Calculations on CrMoCl6 (Fdd2) with HSE06+D3 yield a formation energy from the elements of -1.37 eV atom⁻¹.